DFT results

* Tm2Te3 (Fddd): r2SCAN+rVV10 crystallographic density D_x 7.25 g/cm^3, energy relative to competing phases -73 meV atom⁻¹
* LiAl(TeO3)2 (R3): HSE06+D3 magnetic moment per atom 0.00 Bohr magnetons per atom